DFT results

* bilayer of H-MoSTe (S-Mo-Te from the bottom) on WSe2 in AbA AbA stacking, sites lettered from the bottom, anions in capitals, strained to a common lattice: rev-vdW-DF2 (remark: not checked against measurements; sensitive to the choice of valence shells) energy difference ΔE with respect to the AbA BcB stacking order 87.44 meV per unit cell, interlayer spacing d (between the facing atomic planes) 3.678 Å
* InGaZnO4 with an amorphous structure, O atom (bonded to 1 In, 1 Ga and 2 Zn; 3.94 Å from the defect) at an O vacancy (charge 0; the missing O was bonded to 1 In, 1 Ga and 1 Zn; nearest metals In at 1.6 Å, Ga at 1.6 Å, Zn at 2.7 Å, Zn at 3.1 Å and Ga at 3.4 Å): r2SCAN meta-GGA (remark: such values missed their lab check; a learned potential made the glass; the sign means little, as η is near 1) ¹⁷O quadrupole coupling constant (C_Q) 3.45 MHz, η_Q 0.95
* organosilicate glass (SiCOH) with one methyl group to each Si (modelled as Si22C22O33H66), reaction Si-O + HCl → Si-Cl + H-O of one molecule with one Si-O bond, at one 1.63 Å bond picked as typical, with the attacked Si bonded to 3 O and 1 C, and the leaving O to 2 Si at an angle of 133° to the bond, with the molecule beside it, before it reacts: r²SCAN+rVV10 (remark: the glass is a bond-switching model) r(Si_attacked–O_leaving) 1.65 Å, d(Si–Cl) between the attacked atom and the Cl from the molecule 3.80 Å, distance between the attacking molecule's chlorine and the transferring hydrogen 1.30 Å, distance between the leaving O and the transferred H 1.85 Å
* dehydrated a-SiO2 (1.4 free OH nm⁻², strained and exposed Si), tricarbonyl(trimethylenemethane)ruthenium adsorbed on a full inhibitor layer of aniline (bound by aniline → C6H6N* + H*; 1.4 per nm²), 1.45 nm² cell: optB88-vdW//r²SCAN+rVV10 (remark: not checked against measurements; one patch of a glass that a learned potential made; the slab has a lower form) ΔE_ads for the molecularly adsorbed state (negative = stable) -0.86 eV
* CH3CH(CH3)O* → CH3CHCH3* + O* on the Al-terminated Al3Ti(110) surface: r²SCAN+rVV10//rev-vdW-DF2 (remark: not checked against measurements) ΔE of reaction with adsorbates at infinite separation -0.62 eV
* beryllium-doped cubic rocksalt Al0.67Sc0.33N (12.5% of cation sites) with a compensating nitrogen deficiency of 4.17% of the N sites, stress-free, one quasi-random Al26Sc16Be6N46 cell: r2SCAN meta-GGA (remark: the same calculation in r2SCAN+rVV10 missed its lab check) energy difference from the wurtzite phase, E − E_wurtzite 118.1 meV per formula unit
* polar orthorhombic (Pca21) Hf0.5Zr0.5O2 with La on 6.25% of the cation sites and compensating vacancies on 1.56% of the O sites, (001) film at +3% biaxial strain, one quasi-random Hf15Zr15La2O63 cell, single domain, axis 1 the long one and 3 along the polarization as counted from fluorite: r²SCAN+rVV10 (remark: not checked against measurements) e33 -2.67 C/m2, e31 -4.51 C/m2, e32 -2.66 C/m2, e15 -0.87 C/m2, e24 0.14 C/m2
* the gas-phase ion-pair formation e⁻ + C2N2 → CN⁺ + CN⁻ + e⁻, parent molecule: cyanogen: r²SCAN-D4//ωB97X-D3(BJ) (remark: not checked against measurements) thermodynamic threshold energy at 0 K 16.08 eV
* single W adatom on the Ta(110) surface whose outermost layer is one-quarter In: r²SCAN+rVV10 (remark: the added element's arrangement is assumed) d(ad–Ta), shortest, most stable site 2.51 Å, z_ad − z_top(clean) at the lowest-energy site 1.27 Å, net Bader charge at the lowest-energy adsorption site -0.57 e, magnitude of the adatom's Hirshfeld magnetic moment (spin only) at the lowest-energy site 0.00 μB
* diamond-cubic Ge, C_i, charge +1, 1 unpaired electron, no free-carrier scattering, 1e20 defects/cm³: PBEsol (partly with r²SCAN force constants) + T-matrix and Boltzmann transport (remark: the same calculation in r2SCAN missed its lab check on dopants that give free carriers; leaves out scattering by the defect's spin or reorientation; rough, as its electronic state depends on the k-points; the host's gap nearly or wholly closes in this functional; the force constants are rough; sensitive to a small gap between the defect's levels) reduction in lattice thermal conductivity at 300 K 45 %, 1/κ_defective − 1/κ_pristine at 300 K 17 m K/kW
* polar orthorhombic (Pca21) ZrO2 with La on 6.25% of the cation sites, compensating vacancies on 1.56% of the O sites and uncompensated vacancies on 3.12% of the O sites, stress-free, one quasi-random Zr30La2O61 cell: r²SCAN+rVV10 (remark: not checked against measurements; the gap is narrow, which makes responses unsure) one third of the trace of the static dielectric tensor at fixed strain 26.8, ε_∞ (mean) 5.87, ε_11^S (static, a = long axis) 22.4, ε_b at fixed strain (static) 27.5, static relative permittivity ε_r along the polar c-axis at constant strain 30.5
* c-Si (Fd-3m) at a substitutional B doping level of 9.2×10²⁰ cm⁻³ (atomic fraction 1.85%), periodic array of neutral dopants, at the undoped r2SCAN lattice, no spin-orbit coupling: TASK on r²SCAN geometries (remark: the same calculation in HSE06 missed its lab check) rigid-band m*_opt of the dopant-free host at matched hole concentration 0.338 m_e, rigid-band unscreened plasma energy of the pristine host at equal hole density 1.93 eV
* SiF-Si + HF2⁻ reaction in water (Si–Si cleavage below the dimer, H-capped Si9 cluster of Si(100)), 3 further explicit waters, etchant at 1 mol/L, an alternative to the lowest path found, associative path: ωB97M-V/SMD//B3LYP-D4 (remark: this method missed its lab check; rough, as a constrained structure stands in for a saddle) free energy of activation ΔG_act (25 °C, max. rise from reactants or any prior minimum) 70.2 kJ/mol
* In-Ga-Zn oxide (amorphous, 3:1:2 metal atomic ratio), In atom (neighbours O at 2.07, 2.09, 2.09, 2.30 and 2.37 Å; nearest metal Zn at 2.87 Å; 4.83 Å from the defect) at an O vacancy (charge +1; the missing O was bonded to 3 In and 1 Zn; nearest metals Zn at 1.7 Å, In at 2.1 Å, In at 2.4 Å, In at 2.7 Å and In at 3.4 Å): LAK on r²SCAN geometries (remark: a learned potential made the glass; it may ionize in a larger cell; this form is never the stable one in HSE06) spin-up minus spin-down s-electron count in the atomic PAW sphere 0.004 electrons, atomic p spin population (PAW sphere) 0.000 electrons, d-projected spin population within the atomic PAW sphere 0.000 electrons
* the gas-phase reaction Al(CH3)BrCl → AlBrCl + CH3: ωB97M(2)//PBE0-D3(BJ) (remark: not checked against measurements) reaction enthalpy at 298 K 350.4 kJ/mol
* amorphous In-Ga-Zn oxide (In:Ga:Zn = 4:1:1), In atom (bonded to 5 O at 2.08 to 2.25 Å), defect-free, quenched sample 2: r²SCAN with semicore states (remark: such values missed their lab check, which had only other elements; a learned potential made the glass; the sign means little, as η is near 1) ¹¹⁵In quadrupole coupling C_Q (eQV_zz/h) -145 MHz